Simulation summary

transition-state theory on rev-vdW-DF2//r²SCAN+rVV10 predicts that the reaction [C11H19O2]* + Mo(CO)6 → [C11H19O2]Mo(CO)5* + CO at a full inhibitor layer of 2,2,6,6-tetramethyl-3,5-heptanedione (enol) (bound by Hthd + OH* → C11H19O2* + H2O; 1.4 per nm²) on amorphous SiO$_2$ film surface with an areal OH density of 4.1/nm² (supercell area 1.45 nm², p$_{gas}$ = 10 Pa) (remark: not checked against measurements; an unconfirmed saddle; one patch of a glass that a learned potential made; the reference layer relaxed to a lower form; the slab has a lower form; with estimated vibrations) has a log10 of the rate constant of the reaction from the adsorbed state in s⁻¹ (250 °C) of -7.3.

transition-state theory on optB88-vdW//r²SCAN+rVV10 gives the reaction Hf(NMe2)4 → Hf(NMe2)3* + NMe2* (Hf(NMe2)4 = tetrakis(dimethylamido)hafnium) at a full inhibitor layer of acetic acid (bound by AcOH → C2H3O2* + ½ H2; 7.4 per nm²), less one molecule per cell, on bare W(110) (1.48 nm² cell, gas at 10 Pa) (remark: not checked against measurements; from a constrained structure, not a true saddle; the inhibitors move aside, over an unknown barrier; with estimated vibrations) a log10 of the rate constant of the reaction from the adsorbed state in s⁻¹ (250 °C) of -30.6.

transition-state theory on rev-vdW-DF2//r²SCAN+rVV10 predicts that the reaction SiH3Me → SiH2Me* + H* (SiH3Me = methylsilane) on amorphous Al2O3 with 7.2 OH per nm² (1.11 nm² cell, gas at 10 Pa) (remark: this method missed its lab check on sticking probabilities; includes a surface proton's move; one patch of a glass that a learned potential made; the slab has a lower form; with estimated vibrations) has a log10 of the rate constant of the reaction from the adsorbed state in s⁻¹ (250 °C) of 1.1.

transition-state theory on optB88-vdW//r²SCAN+rVV10 predicts that the reaction [C4H10O3P]H* + Hf(MeCp)2Me(OMe) → [C4H10O3P]Hf(MeCp)2(OMe)* + CH4 (Hf(MeCp)2Me(OMe) = methoxo(methyl)bis(methylcyclopentadienyl)hafnium) at a full inhibitor layer of butylphosphonic acid (bound by BuPO3H2 → PC4H10O3* + ½ H2; 5.7 per nm²), less one molecule per cell, on clean ruthenium (0001) surface (supercell area 1.57 nm², p$_{gas}$ = 10 Pa) (remark: not checked against measurements; from a constrained structure, not a true saddle; the reference layer relaxed to a lower form; with estimated vibrations) has a log10 of the rate constant of the reaction from the adsorbed state in s⁻¹ (250 °C) of -25.5.

transition-state theory on optB88-vdW//r²SCAN+rVV10 gives the reaction Ru(tmm)(CO)3 → Ru(tmm)(CO)2* + CO (Ru(tmm)(CO)3 = tricarbonyl(trimethylenemethane)ruthenium) at a full inhibitor layer of HCOOH (bound by HCOOH + NH2* → CHO2* + NH3; 4.3 per nm²), less one molecule per cell, on amorphous Si$_3$N$_4$ with 4.3 NH$_2$ and 4.3 NH per 100 Å² of surface (supercell area 1.16 nm², p$_{gas}$ = 10 Pa) (remark: not checked against measurements; an unconfirmed saddle; its edge-sharing tetrahedra may be unusually reactive; one patch of a glass that a learned potential made; the slab has a lower form; with estimated vibrations) a log10 of the rate constant of the reaction from the adsorbed state in s⁻¹ (250 °C) of -1.3.

transition-state theory on rev-vdW-DF2//r²SCAN+rVV10 gives the reaction HfCp(NMe2)3 → Hf(C5H5)(NMe2)2* + NMe2* (HfCp(NMe2)3 = (cyclopentadienyl)tris(dimethylamido)hafnium) on amorphous WO$_3$ with 4.1 OH/nm² (model of the native oxide on W) (supercell area 1.46 nm², p$_{gas}$ = 10 Pa) (remark: this method missed its lab check on sticking probabilities; one patch of a glass that a learned potential made; with estimated vibrations) a log10 of the rate constant of the reaction from the adsorbed state in s⁻¹ (250 °C) of 10.8.

transition-state theory on optB88-vdW//r²SCAN+rVV10 predicts that the reaction Hf(OtBu)4 → C16H35HfO4* + H* (by C-H scission; Hf(OtBu)4 = tetrakis(tert-butoxo)hafnium) at a full inhibitor layer of butylphosphonic acid (bound by BuPO3H2 → PC4H10O3* + ½ H2; 5.4 per nm²), less one molecule per cell, on clean copper (111) surface (supercell area 1.48 nm², p$_{gas}$ = 10 Pa) (remark: not checked against measurements; a surface atom is drawn up, over an unknown barrier; from a constrained structure, not a true saddle; the inhibitors move aside, over an unknown barrier; the reference layer relaxed to a lower form; with estimated vibrations) has a log10 of the rate constant of the reaction from the adsorbed state in s⁻¹ (250 °C) of -17.2.

transition-state theory on optB88-vdW//r²SCAN+rVV10 predicts that the reaction O-H* + Ru(tmm)(CO)3 → O-Ru(CO)3(tmm·H)* (Ru(tmm)(CO)3 = tricarbonyl(trimethylenemethane)ruthenium) at a full inhibitor layer of ethanol (bound by EtOH + OH* → C2H5O* + H2O; 5.9 per nm²), less one molecule per cell, on amorphous HfO$_2$ film surface with an areal OH density of 6.7/nm² (supercell area 1.19 nm², p$_{gas}$ = 10 Pa) (remark: not checked against measurements; from a constrained structure, not a true saddle; one patch of a glass that a learned potential made; with estimated vibrations) has a log10 of the rate constant of the reaction from the adsorbed state in s⁻¹ (250 °C) of -10.3.

transition-state theory on ωB97M-V//r²SCAN+rVV10 gives the reaction N-H* + Si3H8 → N-SiH(SiH3)2* + H2 on amorphous Si$_2$N$_2$O substrate exposing 1.7 NH$_2$, 3.4 OH and 3.4 NH sites per square nanometer (supercell area 1.18 nm², p$_{gas}$ = 10 Pa) (remark: r2SCAN+rVV10 missed its lab check on sticking probabilities; its edge-sharing tetrahedra may be unusually reactive; one patch of a glass that a learned potential made; the slab has a lower form; with estimated vibrations) a log10 of the rate constant of the reaction from the adsorbed state in s⁻¹ (250 °C) of -5.0.

transition-state theory on ωB97M-V//r²SCAN+rVV10 gives the reaction [C6H5N]H* + Ru(EtCp)2 → [C6H5N]Ru(EtCp)* + EtCpH (Ru(EtCp)2 = bis(ethylcyclopentadienyl)ruthenium) at a full inhibitor layer of aniline (bound by aniline + OH* → C6H6N* + H2O; 2.3 per nm²), less one molecule per cell, on hydroxylated m-ZrO$_2$($\bar{1}$11) with 4.5 bridging OH/nm² (supercell area 1.33 nm², p$_{gas}$ = 10 Pa) (remark: not checked against measurements; with estimated vibrations) a log10 of the rate constant of the reaction from the adsorbed state in s⁻¹ (250 °C) of -20.3.

transition-state theory on rev-vdW-DF2//r²SCAN+rVV10 predicts that the reaction [C6H17N2Si]* + HfCl4 → Cl* + [C6H17N2Si]HfCl3* at a full inhibitor layer of bis(dimethylamino)dimethylsilane (bound by SiMe2(NMe2)2 → SiC6H17N2* + ½ H2; 2.0 per nm²) on clean molybdenum (110) surface (supercell area 1.54 nm², p$_{gas}$ = 10 Pa) (remark: not checked against measurements; an unconfirmed saddle; with estimated vibrations) has a log10 of the rate constant of the reaction from the adsorbed state in s⁻¹ (250 °C) of 4.1.

transition-state theory on rev-vdW-DF2//r²SCAN+rVV10 gives the reaction HfCl4 → HfCl3* + Cl* at a full inhibitor layer of (dimethylamino)trimethylsilane (bound by SiMe3(NMe2) + H* → SiC3H9* + C2H7N; 2.5 per nm²), less one molecule per cell, on disordered RuO$_2$ layer on Ru(0001), with 3.8 OH per nm² (a model of ruthenium's native oxide) (supercell area 1.57 nm², p$_{gas}$ = 10 Pa) (remark: not checked against measurements; its electronic state is in doubt; one patch of a glass that a learned potential made; with estimated vibrations) a log10 of the rate constant of the reaction from the adsorbed state in s⁻¹ (250 °C) of -1.6.

transition-state theory on HSE06-D3(BJ)//r²SCAN+rVV10 gives the reaction Hf(MeCp)2Me(OMe) → Hf(MeCp)2(OMe)* + Me* (Hf(MeCp)2Me(OMe) = methoxo(methyl)bis(methylcyclopentadienyl)hafnium) on amorphous TiO2 with 4.1 OH per nm² (1.46 nm² cell, gas at 10 Pa) (remark: r2SCAN+rVV10 missed its lab check on sticking probabilities; a lower path may exist; one patch of a glass that a learned potential made; the saddle covers only part of the step; with estimated vibrations) a log10 of the rate constant of the reaction from the adsorbed state in s⁻¹ (250 °C) of 4.0.

transition-state theory on HSE06-D3(BJ)//r²SCAN+rVV10 gives the reaction Si2H6 → SiH3* + SiH3* on bare Si(100), with buckled dimers (p(2×2)) (1.18 nm² cell, gas at 10 Pa) (remark: r2SCAN+rVV10 missed its lab check on sticking probabilities; a lower path may exist; an approximate top, which may be no true saddle) a log10 of the rate constant of the reaction from the adsorbed state in s⁻¹ (250 °C) of 5.5.

transition-state theory on optB88-vdW//r²SCAN+rVV10 predicts that the reaction MoCl5 → MoCl4* + Cl* at a full inhibitor layer of aniline (bound by aniline + OH* → C6H6N* + H2O; 2.7 per nm²), less one molecule per cell, on a-MoO$_3$ surface (4.1 OH nm⁻²) representing the native oxide of molybdenum (supercell area 1.46 nm², p$_{gas}$ = 10 Pa) (remark: not checked against measurements; a structure isn't fully relaxed; from a constrained structure, not a true saddle; one patch of a glass that a learned potential made; with estimated vibrations) has a log10 of the rate constant of the reaction from the adsorbed state in s⁻¹ (400 °C) of 4.6.

transition-state theory on HSE06-D3(BJ)//r²SCAN+rVV10 predicts that the reaction O-H* + HfI4 → O-HfI3* + HI on Cu$_2$O(100) with bridging OH at an areal density of 5.6/nm², standing in for copper's native oxide (supercell area 1.43 nm², p$_{gas}$ = 10 Pa) (remark: r2SCAN+rVV10 missed its lab check on sticking probabilities; includes a rearrangement of the surface; with estimated vibrations) has a log10 of the rate constant of the reaction from the adsorbed state in s⁻¹ (250 °C) of 0.1.

transition-state theory on rev-vdW-DF2//r²SCAN+rVV10 gives the reaction Ru(PhEt)(Et-chd) → Ru(PhEt)* + Et-chd* (Ru(PhEt)(Et-chd) = (1-ethyl-1,4-cyclohexadiene)(ethylbenzene)ruthenium) at a full inhibitor layer of trimethoxy(propyl)silane (bound by Si(nPr)(OMe)3 → SiC5H13O2* + CH3O*; 1.7 per nm²) on bare TiN(100) (1.78 nm² cell, gas at 10 Pa) (remark: not checked against measurements; from a constrained structure, not a true saddle; its electronic state is in doubt; with estimated vibrations) a log10 of the rate constant of the reaction from the adsorbed state in s⁻¹ (250 °C) of -30.5.

transition-state theory on ωB97M-V//r²SCAN+rVV10 gives the reaction Ge-H* + SiH3Me → Ge-SiH2Me* + H2 (SiH3Me = methylsilane) on Si$_{0.5}$Ge$_{0.5}$(100)-(2×1) with the dangling bond of each dimer atom saturated by one H (supercell area 1.22 nm², p$_{gas}$ = 10 Pa) (remark: r2SCAN+rVV10 missed its lab check on sticking probabilities; one random arrangement of the alloy) a log10 of the rate constant of the reaction from the adsorbed state in s⁻¹ (250 °C) of -9.5.